Computed values

Task: estimate the PBEsol ΔSCF on r2SCAN+rVV10 geometries result for a C atom (in C8H26N4Zr; bonded to 3 H and N; one of 8 alike) of reacted Zr(NMe2)4 (turned into C8H26N4Zr (with H2 from the slab, on O)) on amorphous SiO2 with a surface OH density of 4.1 nm⁻² (0.69 nm⁻² coverage) (remark: its lab check passed, but had no case like this; one small patch, and a learned potential made the glass; the surface is metastable, as it has a lower form; other products may be lower).
Answer: EB(C 1s) (adsorbate-free surface E_vac = 0, calibrated to one experimental line) 291.34 eV

Q: What does PBEsol ΔSCF on r2SCAN+rVV10 geometries give for a C atom (bonded to 2 H and 2 C; 3.4 Å above the adsorbate-free surface's top heavy atom; one of 3 alike) of intact adsorbed HexSH on pristine Mo(110) (0.89 nm⁻² coverage) (remark: its lab check passed, but had no case like this; at best metastable, as a reacted form is lower)?
A: The C 1s binding energy (referenced to the Fermi level, calibrated to one measured line) is 284.76 eV.

Task: estimate the r2SCAN ΔSCF on r2SCAN+rVV10 geometries result for a C atom (bonded to O and W, and to Cu of the surface; one of 2 alike) of intact adsorbed W(CO)6 on pristine Cu(111) (1.14 nm⁻² coverage) (remark: its lab check passed, but had no case like this; at best metastable, as a reacted form is lower).
Answer: C 1s binding energy (referenced to the Fermi level, calibrated to one measured line) 285.91 eV

Q: What does HSE06 ΔSCF on r2SCAN+rVV10 geometries give for a C atom (bonded to H and 2 C; one of 3 alike) of intact adsorbed pyridine on bare, unpassivated (-111) surface of the monoclinic polymorph of ZrO2 (0.75 nm⁻² coverage) (remark: its lab check passed, but had no case like this)?
A: The EB(C 1s) (adsorbate-free surface E_vac = 0, calibrated to one experimental line) is 290.89 eV.

Task: estimate the r2SCAN ΔSCF on r2SCAN+rVV10 geometries result for a C atom (bonded to H and 2 C, and to Rh of the surface) of intact adsorbed hexafluoroacetylacetone (enol) on bare Rh(111) (coverage 1.01 per nm²) (remark: its lab check passed, but had no case like this).
Answer: C 1s binding energy (referenced to the Fermi level, calibrated to one measured line) 284.35 eV

Task: estimate the HSE06 ΔSCF on r2SCAN+rVV10 geometries result for a C atom (in CH3; bonded to 3 H, and to Hf of the surface) of reacted AlMe3 (split into C2H6Al (on Hf and O) and CH3 (on Hf)) on bare, unpassivated (001) surface of the monoclinic polymorph of HfO2 (0.95 nm⁻² coverage) (remark: its lab check passed, but had no case like this; the surface is metastable, as it has a lower form; other products may be lower).
Answer: EB(C 1s) (adsorbate-free surface E_vac = 0, calibrated to one experimental line) 288.29 eV

Task: estimate the r2SCAN ΔSCF on HSE06 geometries result for the mean line of the regular C atoms inside the 4H-SiC in a stack of SiO2 on the (0001) and (000-1) surfaces of 4H-SiC (remark: one small model of the interface).
Answer: C 1s core-electron binding energy (CEBE) from the 4H-SiC VBM, with one-line calibration to experiment 281.81 eV

Task: estimate the r2SCAN ΔSCF on r2SCAN+rVV10 geometries result for a C atom (bonded to 2 H and 2 C; one of 2 alike) of intact adsorbed (benzene)(1,3-cyclohexadiene)ruthenium on Ru(0001)-(2×2) with 0.25 ML of O in hcp sites (0.99 nm⁻² coverage) (remark: its lab check passed, but had no case like this; the hole is probably overscreened in this small cell).
Answer: C 1s binding energy (referenced to the Fermi level, calibrated to one measured line) 284.30 eV

Q: What does HSE06 ΔSCF on r2SCAN+rVV10 geometries give for a C atom (in a molecule with no bond to the surface; bonded to 3 H and N; one of 2 alike) of intact adsorbed SiMe3(NMe2) on OH/H-terminated Si(100)-(2×1) (one of each per dimer, all OH on the same side of the dimer row) (0.85 nm⁻² coverage) (remark: its lab check passed, but had no case like this)?
A: The EB(C 1s) (adsorbate-free surface E_vac = 0, calibrated to one experimental line) is 290.39 eV.

Q: What does PBEsol ΔSCF on r2SCAN+rVV10 geometries give for a C atom (in C3H9Si; bonded to 3 H and Si; C-Si 1.86 Å; one of 2 alike) of the adsorbed product of the step SiMe3(NMe2) → SiMe3* + NMe2* on C-type (bixbyite) In2O3(111) without adsorbates (0.56 nm⁻² coverage) (remark: its lab check passed, but had no case like this; the product may have lower forms)?
A: The EB(C 1s) (adsorbate-free surface E_vac = 0, calibrated to one experimental line) is 289.12 eV.

Q: What does HSE06 ΔSCF on r2SCAN+rVV10 geometries give for a C atom (in C10H24MoN3; bonded to 3 H and N; one of 2 alike) of the adsorbed product of the step N-H* + Mo(NtBu)2(NMe2)2 → N-Mo(NtBu)2(NMe2)* + HNMe2 on β-Si3N4(0001) slab terminated by 6.0 NH2 and 6.0 NH per square nanometer of surface (0.67 nm⁻² coverage) (remark: its lab check passed, but had no case like this; the product may have lower forms)?
A: The EB(C 1s) (adsorbate-free surface E_vac = 0, calibrated to one experimental line) is 289.77 eV.

Task: estimate the r2SCAN ΔSCF on r2SCAN+rVV10 geometries result for a C atom (bonded to 3 H and C) of intact adsorbed butanal on bare TiN(100) (coverage 0.86 per nm²) (remark: its lab check passed, but had no case like this; the hole is probably overscreened in this small cell; a charge-transfer final state, so the main line may lie higher).
Answer: C 1s binding energy (referenced to the Fermi level, calibrated to one measured line) 286.09 eV

Task: estimate the HSE06 ΔSCF on r2SCAN+rVV10 geometries result for a C atom (in C6H15O3Si; bonded to 2 H, O and C; one of 3 alike) of the adsorbed product of the step O-H* + Si(OEt)4 → O-Si(OEt)3* + EtOH on α-Al2O3 (0001) (hydroxylated, bridging OH: 15.3 nm⁻²) (0.73 nm⁻² coverage) (remark: its lab check passed, but had no case like this; the product may have lower forms).
Answer: EB(C 1s) (adsorbate-free surface E_vac = 0, calibrated to one experimental line) 291.37 eV

Task: estimate the r2SCAN ΔSCF on r2SCAN+rVV10 geometries result for a C atom (bonded to 3 H and C; one of 2 alike) of intact adsorbed iPrOH on clean amorphous InGaZnO4 surface (0.86 nm⁻² coverage) (remark: its lab check passed, but had no case like this; one small patch, and a learned potential made the glass).
Answer: EB(C 1s) (adsorbate-free surface E_vac = 0, calibrated to one experimental line) 290.63 eV

Task: estimate the PBEsol ΔSCF on r2SCAN+rVV10 geometries result for a C atom (in C4H9S; bonded to 3 H and C) of reacted BuSH (split into C4H9S (on W) and H (on W)) on bare W(110) (coverage 0.88 per nm²) (remark: its lab check passed, but had no case like this; other products may be lower).
Answer: C 1s binding energy (referenced to the Fermi level, calibrated to one measured line) 284.74 eV

Q: What does PBEsol ΔSCF on r2SCAN+rVV10 geometries give for a C atom (bonded to H, 2 C and Ru; one of 4 alike) of intact adsorbed RuCp2 on bare C54-TiSi2(001) (coverage 0.64 per nm²) (remark: its lab check passed, but had no case like this; the thin slab distorts; the surface is metastable, as it has a lower form; partly dissociated, with a bond stretched by over 18%)?
A: The C 1s binding energy (referenced to the Fermi level, calibrated to one measured line) is 284.91 eV.

Task: estimate the HSE06 ΔSCF on r2SCAN+rVV10 geometries result for a C atom (bonded to 3 H and C; one of 2 alike) of intact adsorbed AlMe2(OiPr) on AlN(0001) with its top Al layer fully capped by NH2 and NH3 in a 3:1 ratio (1.00 nm⁻² coverage) (remark: its lab check passed, but had no case like this; the slab has an unscreened polarization field; the slab's own field lowers the top's lines by roughly 0.55 eV against the substrate's).
Answer: EB(C 1s) (adsorbate-free surface E_vac = 0, calibrated to one experimental line) 288.83 eV

Q: What does HSE06 ΔSCF on r2SCAN+rVV10 geometries give for a C atom (bonded to H, 2 C and Ru; C-C 1.43 to 1.51 Å, C-Ru 2.22 Å; one of 2 alike) of gaseous tricarbonyl(1,3-cyclohexadiene)ruthenium (Ru(chd)(CO)3) (single molecule in vacuum) (remark: its lab check passed, but lacked some of these elements)?
A: The EB(C 1s) (E_vac = 0, calibrated to one experimental line) is 290.14 eV and the C 1s CLS relative to C coordinated to 4 H in an isolated CH4 molecule is -0.70 eV.

Task: estimate the RPBE ΔSCF on r2SCAN+rVV10 geometries result for a C atom (bonded to 3 H and C; one of 2 alike) of intact adsorbed SiH3(NEt2) on clean (110) surface of NiAl (1.08 nm⁻² coverage) (remark: its lab check passed, but had no case like this; the hole is probably overscreened in this small cell).
Answer: C 1s binding energy (referenced to the Fermi level, calibrated to one measured line) 285.07 eV

Q: What does PBEsol ΔSCF on r2SCAN+rVV10 geometries give for a C atom (bonded to 3 H and C; 2.7 Å above the adsorbate-free surface's top heavy atom) of intact adsorbed Ru(EtCp)2 on Ir(111) with a quarter monolayer of O adsorbed at fcc hollows in a (2×2) pattern (0.98 nm⁻² coverage) (remark: its lab check passed, but had no case like this; partly dissociated, with a bond stretched by over 18%; the hole is probably overscreened in this small cell)?
A: The C 1s binding energy (referenced to the Fermi level, calibrated to one measured line) is 284.56 eV.

Task: estimate the PBEsol ΔSCF on r2SCAN+rVV10 geometries result for a C atom (bonded to 3 H and C; one of 2 alike) of intact adsorbed acetone on clean NiSi(010) surface (indexed in Pnma with b as the shortest axis) (0.89 nm⁻² coverage) (remark: its lab check passed, but had no case like this; the thin slab distorts; the surface is metastable, as it has a lower form).
Answer: C 1s binding energy (referenced to the Fermi level, calibrated to one measured line) 284.22 eV

Q: What does HSE06 ΔSCF on r2SCAN+rVV10 geometries give for a C atom (bonded to O and 2 C) of gaseous acetone (single molecule in vacuum)?
A: The EB(C 1s) (E_vac = 0, calibrated to one experimental line) is 293.83 eV and the C 1s CLS relative to C coordinated to 4 H in an isolated CH4 molecule is 2.99 eV.

Q: What does HSE06 ΔSCF on r2SCAN+rVV10 geometries give for a C atom (bonded to 3 H and N; the lower in binding energy of 2 such) of gaseous N,N'-dimethylacetamidine (HMe-amd) (single molecule in vacuum)?
A: The EB(C 1s) (E_vac = 0, calibrated to one experimental line) is 290.88 eV and the C 1s CLS relative to C coordinated to 4 H in an isolated CH4 molecule is 0.04 eV.

Task: estimate the PBEsol ΔSCF on r2SCAN+rVV10 geometries result for a C atom (bonded to 3 H, and to Al and 2 Ru of the surface) of intact adsorbed CH3 on clean (110) surface of RuAl (1.00 nm⁻² coverage) (remark: its lab check passed, but had no case like this).
Answer: C 1s binding energy (referenced to the Fermi level, calibrated to one measured line) 284.20 eV